At the transition-state theory on r2SCAN+rVV10 (no better than guessing on published processes) level, the initial uptake of dicarbonyl(methylcyclopentadienyl)(nitrosyl)molybdenum with no inhibitor on bare TiN(100) versus amorphous Al$_2$O$_3$ with 7.2 OH per nm² (precursor pressure at the surface 10 Pa) (remark: this method missed its lab check on sticking probabilities; first steps on ideal surfaces, not a film's selectivity; one patch of a glass that a learned potential made; the slab has a lower form; this approach missed its lab check on selectivity; uptake on TiN(100) may be too high) shows a log10 of the uptake rate on TiN(100) over that on Al2O3 (150 °C) of 8.9, a log10 of the uptake rate on TiN(100) over that on Al2O3 (250 °C) of 8.4 and a log10 of the uptake rate on TiN(100) over that on Al2O3 (350 °C) of 8.0.